Calculated properties

compound  case  method  remark  result
bare TiN(100) surface  bis(ethylcyclopentadienyl)ruthenium adsorbed on a full inhibitor layer of CF3COOH (bound by CF3COOH → C2O2F3* + ½ H2; 5.6 per nm²), supercell area of 1.78 nm²  r²SCAN+rVV10  -  nearest-neighbour distance from the molecule's H to inhibitor F 2.40 Å; vertical position of the precursor's Ru atom relative to the topmost non-hydrogen atom of the unperturbed layer, positive above 3.6 Å; Bader charge of the adsorbate 0.31 e
bare Cu(111)  tetrakis(dimethylamido)hafnium adsorbed on a full inhibitor layer of CF3COOH (bound by CF3COOH → C2O2F3* + ½ H2; 6.1 per nm²), 1.48 nm² cell  r²SCAN+rVV10  the adsorbed precursor is ionized, so this holds only at about one per cell  nearest-neighbour distance from the molecule's H to inhibitor F 2.31 Å; vertical position of the precursor's Hf atom relative to the topmost non-hydrogen atom of the unperturbed layer, positive above 3.5 Å; Bader charge of the adsorbate 0.50 e